First-principles data

Mg3Au4Al2 (C2/m) by DFT (r2SCAN) → density of states at the Fermi level with spin-orbit coupling 0.27 per eV per atom
AgCuAl2Te4 (I-4, #82) by hybrid DFT (HSE06) → theoretical min. direct gap 2.13 eV, theoretical E_g (with SOC) 1.91 eV, theoretical smallest same-k valence-to-conduction gap with SOC 1.91 eV
CsNaSrCl4 (P2_1/m, #11) by r²SCAN+rVV10 → m_e* at 5° from a 0.46 m₀, electron effective mass along b 0.47 m₀, electron effective mass at 5° from c* 0.48 m₀
Ca6AuGa5 (Cmmm) by DFT (r2SCAN) → E_form -0.53 eV per atom
LaPdSiN (P4/nmm, #129) by DFT (r2SCAN) → unscreened intraband plasma energy 3.97 eV, minimum Drude plasma frequency over polarization directions 3.53 eV, ħω of the lowest plasmon 12.03 eV, solar-weighted absorptance of an optically thick sample 57 %, luminous transmittance of a 10 nm thick film 53 %, hyperbolic window width 0.00 eV
C3H10N9NaO5 (Pc) by r²SCAN+rVV10 shifted to the HSE06 gap → RI (long-wavelength limit) 1.69, optical dielectric constant 2.85, RI at 589 nm 1.73, long-wavelength birefringence 0.293, Δn at 589 nm 0.326, Abbe value 24
Ta5W5Mo2 (C2/m, #12) by DFT (r2SCAN) → mean atoms-in-molecules (AIM) charge on Ta 0.57 e, mean atoms-in-molecules (AIM) charge on W -0.48 e, mean atoms-in-molecules (AIM) charge on Mo -0.23 e
ordered MgIn0.5Ga0.5 (P4/mmm, #123) by DFT (r2SCAN) → real part of the dielectric constant at a wavelength of 633 nm -8.8, optical dielectric constant (imaginary part, 633 nm) 28
NaHg2GaCl4 (P1, #1) by hybrid DFT (HSE06) → theoretical min. direct gap 3.15 eV, theoretical E_g (with SOC) 2.74 eV, theoretical smallest same-k valence-to-conduction gap with SOC 3.04 eV
NaCaRhCl6 (P-31c, #163) by r²SCAN+rVV10 → mean Bader atomic volume of sodium 9.4 Å^3, mean Bader atomic volume of calcium 13.1 Å^3, mean Bader atomic volume of rhodium 13.3 Å^3, mean Bader atomic volume of chlorine 30.1 Å^3
Rh2MnIn (Fm-3m, #225) by DFT (r2SCAN) → In 5p orbital occupancy per atom 2.2, E_F-referenced center of mass of the occupied In 5p partial DOS -3.55 eV
SrRu2Ge2B (P4/mmm, #123) by DFT (r2SCAN) → Sr 4d contribution to N(E_F) in states per eV per Sr atom 0.36, Ru 4d contribution to N(E_F) in states per eV per Ru atom 0.43, Ge 4s contribution to N(E_F) in states per eV per Ge atom 0.027, Ge 4p contribution to N(E_F) in states per eV per Ge atom 0.31, B 2p contribution to N(E_F) in states per eV per B atom 0.091
VTe2 (C2/m) by r²SCAN+rVV10 → C11 47.8 GPa, C12 28.4 GPa, C13 23.7 GPa, C22 88.5 GPa, C23 22.9 GPa, C33 70.1 GPa
Sc3Pd2Al4 (C2/m) by DFT (r2SCAN) → unscreened intraband plasma energy 2.99 eV, minimum Drude plasma frequency over polarization directions 2.63 eV, ħω of the lowest plasmon 14.52 eV, −Re(ε)/Im(ε) at a wavelength of 633 nm 0.36, solar-weighted absorptance of an optically thick sample 43 %, luminous transmittance of a 10 nm thick film 35 %
HgBeS2 (Cm, #8) by r²SCAN shifted to the HSE06 gap → theoretical E_onset − E_g 0.11 eV, direct optical absorption onset E_onset at 10 μm⁻¹ 3.22 eV, coefficient of direct absorption for 589 nm light 0.49 per μm, η_max of an ideal 0.5 μm thick solar cell (direct transitions only) 17.4 %
SbNS2Cl6 (Immm, #71) by r²SCAN+rVV10 → V_zz(Sb) -1.98 ×10²¹ V/m², EFG asymmetry parameter η at the Sb site 0.31, unsigned quadrupole coupling constant (QCC) of Sb 26.0 MHz, position of the highest-frequency peak in the antimony NQR spectrum 7.66 MHz, V_zz(N) 0.20 ×10²¹ V/m², EFG asymmetry parameter η at the N site 0.42